Computed values

Task: estimate the HSE06 result for the C–Cl complex (C(Al)–Cl(O)) in α-aluminum oxide [R-3c] (charge +1, spin 1/2, about C1 symmetry, nucleus: O with 1 C at 1.40 Å and 3 Al at 1.95 to 2.18 Å, 1.4 Å from the atom with the most spin).
Answer: isotropic ¹⁷O hyperfine coupling a -24.5 MHz, axial ¹⁷O hyperfine coupling b (A∥ = a + 2b) -9.92 MHz, quadrupole coupling eQVzz/h of ¹⁷O -9.21 MHz, field-gradient asymmetry η 0.23, net spin on the atom (in its Voronoi cell) 0.049 electrons and net s spin on the atom (in its PAW sphere) 0.003 electrons

Q: What does HSE06 give for Fe on Ga's site next to S on O's site in beta-Ga2O3 [C2/m] (charge 0, spin 5/2, on the O site with 3 Ga at a mean 1.91 Å and the Ga site with 6 O at a mean 2.00 Å, about C1 symmetry, nucleus: O with 2 Ga at 1.84 Å and 1 Fe at 1.94 Å, 1.94 Å from the atom with the most spin)?
A: The isotropic ¹⁷O hyperfine coupling a is -16.2 MHz, the axial ¹⁷O hyperfine coupling b (A∥ = a + 2b) is -1.70 MHz, the quadrupole coupling eQVzz/h of ¹⁷O is 5.73 MHz, the field-gradient asymmetry η is 0.23, the net spin on the atom (in its Voronoi cell) is 0.121 electrons and the net s spin on the atom (in its PAW sphere) is 0.009 electrons.

Task: estimate the DD-PBE0 on HSE06 geometries result for N on O's site next to Sc on Zr's site in monoclinic ZrO2 [P21/c] (charge -1, spin 1/2, on the O site with 4 Zr at a mean 2.21 Å, about C1 symmetry, nucleus: O with 3 Zr at 2.05 to 2.18 Å, 2.83 Å from the atom with the most spin) (remark: this charge is never the stable one).
Answer: isotropic ¹⁷O hyperfine coupling a -6.98 MHz, axial ¹⁷O hyperfine coupling b (A∥ = a + 2b) -4.91 MHz, quadrupole coupling eQVzz/h of ¹⁷O -0.59 MHz and net spin on the atom (in its Voronoi cell) 0.029 electrons

Task: estimate the PBEsol on HSE06 geometries result for the La–Nb complex (La(Hf)–Nb(Hf)) in monoclinic hafnia [P2_1/c] (charge -1, spin 1/2, about C1 symmetry, nucleus: O with 1 Nb at 2.04 Å and 2 Hf at 2.07 to 2.12 Å, 2.04 Å from the atom with the most spin).
Answer: isotropic ¹⁷O hyperfine coupling a 3.81 MHz, axial ¹⁷O hyperfine coupling b (A∥ = a + 2b) -3.66 MHz and net spin on the atom (in its Voronoi cell) 0.035 electrons